1. ZrSnSe4, neutral Sn vacancy in a sheet, 36-atom cell: HSE06 calculated largest Eg near the Fermi energy 0.913 eV, calculated HOMO-LUMO energy gap ΔEHL 0.913 eV
2. SiO2 in P6322, #182, neutral V_O center (site 2 of 2), simulation box of 36 atoms: HSEsol calculated largest Eg near the Fermi energy 6.857 eV, calculated HOMO-LUMO energy gap ΔEHL 6.857 eV [experiment: undoped SiO2 (amorphous, fused silica): band gap 8.9 eV]
3. stannite Cu2CdSnS4 in I-42m, #121: PBE calculated largest Eg near the Fermi energy 0.621 eV, calculated HOMO-LUMO energy gap ΔEHL 0.000 eV [experiment: band gap 1.39 eV (tetragonal)]
4. HfZrO4 in P-4m2, Y substituting for Hf, 25% Y: HSEsol calculated largest Eg near the Fermi energy 5.507 eV, calculated HOMO-LUMO energy gap ΔEHL 0.000 eV, net spin magnetic moment per cell 1 μ_B, maximum local spin moment 0.087 μ_B
5. Ge2PBr, neutral V_Br center in a sheet, in-plane strain εxx = εyy = +2%, 32 atoms per cell: PW91 (remark: doubtful: the moment doesn't fit the electron count, so bands are partly filled on this k-mesh) calculated largest Eg near the Fermi energy 0.455 eV, calculated HOMO-LUMO energy gap ΔEHL 0.000 eV
6. fluorite SrF2, neutral V_F center, simulation box of 24 atoms: PBEsol calculated largest Eg near the Fermi energy 5.496 eV, calculated HOMO-LUMO energy gap ΔEHL 0.515 eV
7. FeOF in Pmn21, #31, neutral V_O center, simulation box of 24 atoms: r²SCAN calculated largest Eg near the Fermi energy 0.473 eV, calculated HOMO-LUMO energy gap ΔEHL 0.035 eV
8. K3B2Ta2NbO12 in Amm2, #38, neutral V_O center (site 4 of 7), simulation box of 40 atoms: SCAN calculated largest Eg near the Fermi energy 2.635 eV, calculated HOMO-LUMO energy gap ΔEHL 0.000 eV
9. t-ZrO2, Y_Zr center, 1 of 8 replaced: PBEsol calculated largest Eg near the Fermi energy 4.035 eV, calculated HOMO-LUMO energy gap ΔEHL 0.000 eV [experiment: undoped ZrO2 (tetragonal, P42/nmc): band gap 5.8 eV]
10. Be3CdS2Te2 in R3m, #160: r2SCAN+D3(BJ) calculated largest Eg near the Fermi energy 1.772 eV, calculated HOMO-LUMO energy gap ΔEHL 1.772 eV
11. BAl3N4 in P-43m, Hg substituting for B, 1 in 4: PBE+D3(BJ) (remark: doubtful: the moment doesn't fit the electron count, so bands are partly filled on this k-mesh) calculated largest Eg near the Fermi energy 2.949 eV, calculated HOMO-LUMO energy gap ΔEHL 0.000 eV
12. MnNiTi2O6 in R3, neutral Ti-on-Mn antisite, 40-atom cell: PBE (remark: doubtful: the moment doesn't fit the electron count, so bands are partly filled on this k-mesh) calculated largest Eg near the Fermi energy 0.454 eV, calculated HOMO-LUMO energy gap ΔEHL 0.000 eV
13. GeSi2N4 in Cc, #9, neutral H_i center, simulation box of 28 atoms: SCAN calculated largest Eg near the Fermi energy 3.577 eV, calculated HOMO-LUMO energy gap ΔEHL 0.000 eV
14. Al2PAs in P3m1, neutral As-on-Al antisite (next to 1 As and 3 P), 32-atom cell: r²SCAN calculated largest Eg near the Fermi energy 0.569 eV, calculated HOMO-LUMO energy gap ΔEHL 0.569 eV
15. InAlGaBP4 in Pm, #6: PBE+D3(BJ) calculated largest Eg near the Fermi energy 0.514 eV, calculated HOMO-LUMO energy gap ΔEHL 0.514 eV
16. In3Al2PAs4 in Cm: PBEsol calculated largest Eg near the Fermi energy 0.428 eV, calculated HOMO-LUMO energy gap ΔEHL 0.428 eV
17. SiC7 in P-43m, Ge substituting for C (next to 3 C and 1 Si), 1 in 28: HSE06 calculated largest Eg near the Fermi energy 2.829 eV, calculated HOMO-LUMO energy gap ΔEHL 2.829 eV
18. ZrTiN2I2 in Pmm2, #25: rVV10 calculated largest Eg near the Fermi energy 0.418 eV, calculated HOMO-LUMO energy gap ΔEHL 0.418 eV
19. RbKTiCl6 in F-43m, #216: HSE03 calculated largest Eg near the Fermi energy 3.141 eV, calculated HOMO-LUMO energy gap ΔEHL 3.141 eV
20. SnSiC2 in P3m1, #156: HSE06 calculated largest Eg near the Fermi energy 1.598 eV, calculated HOMO-LUMO energy gap ΔEHL 1.598 eV
21. ScInGaN3 in P3m1, #156, Zn_Ga center, 1 of 4 replaced: HSE06 calculated largest Eg near the Fermi energy 2.179 eV, calculated HOMO-LUMO energy gap ΔEHL 0.000 eV, maximum local spin moment 0.196 μ_B
22. InAlO3 in R3m: PBE calculated largest Eg near the Fermi energy 2.033 eV, calculated HOMO-LUMO energy gap ΔEHL 2.033 eV
23. GaIn3O6 in R3, #146, Ge_Ga center, 1 of 4 replaced: rSCAN calculated largest Eg near the Fermi energy 1.755 eV, calculated HOMO-LUMO energy gap ΔEHL 0.000 eV
24. GaAl5PAs5 in Pm, #6, neutral F_i center, simulation box of 24 atoms: r2SCAN+D3(BJ) calculated largest Eg near the Fermi energy 1.825 eV, calculated HOMO-LUMO energy gap ΔEHL 0.000 eV